DFT results

At the r²SCAN+rVV10 level, rock salt Ga0.75Sc0.25N with Al on 50% of the cation sites (stress-free, one quasi-random Al24Sc12Ga12N48 cell) (remark: the same calculation in HSE06 missed its lab check) shows a theoretical bandgap (counting any defect levels) of 2.40 eV.
According to r²SCAN+rVV10, monoclinic (P21/c) ZrO2 with Ba on 3.12% of the cation sites and compensating vacancies on 1.56% of the O sites (clamped to the polar phase's (001) plane at -2% biaxial strain, in its own lowest orientation, one quasi-random Zr31BaO63 cell) (remark: not checked against measurements) has a theoretical bandgap (counting any defect levels) of 4.23 eV.
At the HSE06 on r²SCAN+rVV10 geometries level, layered hexagonal (held flat) AlN with Sc on 25% of the cation sites, with the dopants filling whole columns along c (stress-free, Al36Sc12N48 cell) (remark: this method missed its lab check) shows a theoretical bandgap (counting any defect levels) of 2.66 eV.
According to HSE06 on r²SCAN+rVV10 geometries, polar o-Hf0.5Zr0.5O2 with 3.12% of the cations replaced by Cd and 1.56% of the O sites left vacant as compensation (no applied stress, one SQS realization with cell contents Zr16Hf15CdO63) (remark: not checked against measurements) has a theoretical bandgap (counting any defect levels) of 4.68 eV.
According to r²SCAN+rVV10, GaN in the flat-layer P6_3/mmc-type hexagonal structure (planarity imposed), with Ca on 4.17% and Si on 4.17% of cation sites (no applied stress, one SQS realization with cell contents Ga44Ca2Si2N48) (remark: the same calculation in HSE06 missed its lab check) has a theoretical bandgap (counting any defect levels) of 1.84 eV.
At the HSE06 on r²SCAN+rVV10 geometries level, polar o-ZrO2 with 6.25% of the cations replaced by Sc and 1.56% of the O sites left vacant as compensation ((001) epitaxial film, +1% biaxial strain, alloy modeled by one Zr30Sc2O63 SQS) (remark: not checked against measurements) shows a theoretical bandgap (counting any defect levels) of 4.92 eV.
At the GGA-PBEsol level, perovskite (SrTiO3)_8 containing 4 substitutional Ba at Sr positions (one quasi-random cell, (001) film clamped to the lattice of SrMoO3, space group Cc) (remark: not checked against measurements; for one orientation of the dopants) shows a theoretical bandgap of 2.08 eV.
At the HSE06 on r²SCAN+rVV10 geometries level, wurtzite GaN with Nd on 8.33% of the cation sites (stress-free, one quasi-random Ga44Nd4N48 cell) (remark: this method missed its lab check; 4f levels left out) shows a theoretical bandgap (counting any defect levels) of 3.00 eV.
At the HSE06 on r²SCAN+rVV10 geometries level, Al-substituted m-phase Hf0.5Zr0.5O2 (P21/c) with an Al cation fraction of 6.25% and a compensating O-vacancy fraction of 1.56% (Hf15Zr15Al2O63 SQS supercell, one configuration, matched to the polar phase's (111) plane at +3% biaxial strain, own lowest-energy orientation) (remark: not checked against measurements) shows a theoretical bandgap (counting any defect levels) of 5.50 eV.
At the DD-PBE0 on r²SCAN+rVV10 geometries level, rutile TiO2–GeO2 with (001) superlattice ordering (period: 7 + 1 cation planes, stress: zero, space group: C2/m) (remark: not checked against measurements) shows a theoretical bandgap of 3.07 eV.
At the GGA-PBEsol level, Zn-substituted m-phase Hf0.5Zr0.5O2 (P21/c) with a Zn cation fraction of 9.38% and a compensating O-vacancy fraction of 4.69% (no applied stress, one SQS realization with cell contents Zr15Hf14Zn3O61) (remark: not checked against measurements) shows a theoretical bandgap (counting any defect levels) of 3.62 eV.
According to DD-PBE0 on r²SCAN+rVV10 geometries, Sr4Ti3O10 (Ruddlesden-Popper) ((001) film at -0.5% biaxial strain, space group Cmce) (remark: not checked against measurements) has a theoretical bandgap of 3.50 eV.
At the HSE06 on r²SCAN+rVV10 geometries level, w-GaN with Zn at 6.25% of the metal sites and charge-balancing vacancies at 2.08% of the N sites (fully relaxed, one Ga45Zn3N47 SQS, lowest unconstrained polarization switching pathway found for 48 f.u.) shows a theoretical bandgap (at the transition state) of 1.91 eV.
At the GGA-PBEsol level, Be:Hf0.5Zr0.5O2 in the antipolar Pbca phase, 6.25 cation% Be, with compensating V_O on 3.12% of O sites (no applied stress, one SQS realization with cell contents Hf15Zr15Be2O62) (remark: not checked against measurements) shows a theoretical bandgap (counting any defect levels) of 3.79 eV.
According to r²SCAN+rVV10, the 180° domain wall on (31-40) in wurtzite GaN (an IDB* with a kink every 3½ cells, whose step moves those kinks, at -2% biaxial strain across the polar axis) (remark: not checked against measurements; small changes of the gap are unreliable) has a theoretical bandgap (of a single domain, on the supercell's k-mesh) of 2.44 eV, a theoretical bandgap (with the walls, on the supercell's k-mesh) of 2.51 eV, a VBM position relative to the single-domain VBM of -0.02 eV and an Ec − Ec(single domain) of 0.06 eV.
According to r²SCAN, sphalerite-type AlN with Lu occupying 33.3% of the cation sublattice (no applied stress, one SQS realization with cell contents Al32Lu16N48) (remark: the same calculation in HSE06 missed its lab check) has a theoretical bandgap (counting any defect levels) of 3.20 eV.
According to DFT-LDA, Ca:HfO2 in the antipolar Pbca phase, 3.12 cation% Ca, with compensating V_O on 1.56% of O sites (Hf31CaO63 SQS supercell, one configuration, matched to the polar phase's (111) plane at 0% biaxial strain, own lowest-energy orientation) (remark: not checked against measurements) has a theoretical bandgap (counting any defect levels) of 3.77 eV.
At the DFT-LDA level, Sn-doped m-HfO2 (P21/c), 3.12 cat% Sn (no applied stress, one SQS realization with cell contents Hf31SnO64) (remark: not checked against measurements) shows a theoretical bandgap (counting any defect levels) of 3.72 eV.
According to DD-PBE0 on r²SCAN+rVV10 geometries, an anatase TiO2 supercell of 8 formula units with 2 Ga substituting for Ti and 2 Cl for O (most stable configuration found, fully relaxed cell, P21 symmetry) (remark: not checked against measurements; the anatase cell is probably only metastable) has a theoretical bandgap of 3.83 eV.
According to HSE, polar o-ZrO2 with 9.38% of the cations replaced by Ca and 4.69% of the O sites left vacant as compensation (no applied stress, one SQS realization with cell contents Zr29Ca3O61) (remark: not checked against measurements; the polar phase is strongly distorted) has a theoretical bandgap (counting any defect levels) of 5.33 eV.
At the HSE06 on r²SCAN+rVV10 geometries level, a parallel bilayer of WS2 on MoS2 in AbA BcB stacking (sites lettered from the bottom, anions in capitals, strained to a common lattice) (remark: not checked against measurements) shows a theoretical bandgap of 1.59 eV.
According to r²SCAN+rVV10, the 180° domain wall on (21-30) in wurtzite GaP (an IDB* with a kink every 2½ cells, whose step moves those kinks) (remark: not checked against measurements; small changes of the gap are unreliable) has a theoretical bandgap (of a single domain, on the supercell's k-mesh) of 1.73 eV, a theoretical bandgap (with the walls, on the supercell's k-mesh) of 1.74 eV, a VBM position relative to the single-domain VBM of -0.02 eV and an Ec − Ec(single domain) of -0.02 eV.
At the HSE06 on r²SCAN+rVV10 geometries level, t-phase ZrO2 (space group P42/nmc) with 6.25 cation% Al and 6.25 cation% Ta (Zr28Al2Ta2O64 SQS supercell, one configuration, matched to the polar phase's (001) plane at 0% biaxial strain, own lowest-energy orientation) (remark: not checked against measurements; the tetragonal cell is distorted, and is tetragonal only on average) shows a theoretical bandgap (counting any defect levels) of 5.49 eV.
At the HSE06 on r²SCAN+rVV10 geometries level, wurtzite Al0.75Sc0.25N with La on 16.7% of the cation sites ((0001) film at +2% biaxial strain, one quasi-random Al28Sc12La8N48 cell, lowest unconstrained path found for polarization reversal in 48 formula units) shows a theoretical bandgap (at the transition state) of 3.29 eV.
At the HSE06 on r²SCAN+rVV10 geometries level, polar o-HfO2 with 6.25% of the cations replaced by Al and 1.56% of the O sites left vacant as compensation ((111) epitaxial film, -2% biaxial strain, alloy modeled by one Hf30Al2O63 SQS) (remark: not checked against measurements; the polar phase is strongly distorted) shows a theoretical bandgap (counting any defect levels) of 5.62 eV.
At the HSE06 on r²SCAN+rVV10 geometries level, polar orthorhombic (Pca21) Hf0.5Zr0.5O2 with Gd on 6.25% of the cation sites and compensating vacancies on 1.56% of the O sites ((111) film at 0% biaxial strain, one quasi-random Hf15Zr15Gd2O63 cell, lowest unconstrained path found for polarization reversal in 32 formula units) (remark: 4f levels left out) shows a theoretical bandgap (at the transition state) of 5.29 eV.
According to HSE06 on r²SCAN+rVV10 geometries, wz-GaN with a cation-site Sc concentration of 29.2% (zero stress, single Ga34Sc14N48 SQS, homogeneous polarization switching via the nonpolar h-BN-like phase) has a theoretical bandgap (at the transition state) of 2.86 eV.
At the DFT-LDA level, orthorhombic antipolar HfO2 (space group No. 61, Pbca) containing gadolinium on 6.25% and tantalum on 6.25% of its cation sites (no applied stress, one SQS realization with cell contents Hf28Gd2Ta2O64) (remark: not checked against measurements; 4f levels left out) shows a theoretical bandgap (counting any defect levels) of 3.73 eV.
At the HSE06 on r²SCAN+rVV10 geometries level, zinc blende AlN with Zn on 16.7% of the cation sites and Si on 16.7% of the cation sites (stress-free, one quasi-random Al32Zn8Si8N48 cell) (remark: this method missed its lab check) shows a theoretical bandgap (counting any defect levels) of 3.72 eV.
According to HSE06 on r²SCAN+rVV10 geometries, polar o-Hf0.5Zr0.5O2 with 12.5% of the cations replaced by Lu and 3.12% of the O sites left vacant as compensation (fully relaxed at zero stress, one Hf14Zr14Lu4O62 special quasirandom structure, uniform switching path that exchanges the polar and spacer layers) has a theoretical bandgap (at the transition state) of 5.29 eV.
At the HSE06 on r²SCAN+rVV10 geometries level, Ti-doped Pbcn Hf0.5Zr0.5O2 (3.12 cat.% Ti) (no applied stress, one SQS realization with cell contents Zr16Hf15TiO64) (remark: not checked against measurements) shows a theoretical bandgap (counting any defect levels) of 5.31 eV.
At the DFT-LDA level, wurtzite Al0.75Sc0.25N with 8.33% of the anions replaced by P (no applied stress, one SQS realization with cell contents Al36Sc12P4N44) (remark: the same calculation in HSE06 missed its lab check) shows a theoretical bandgap (counting any defect levels) of 1.71 eV.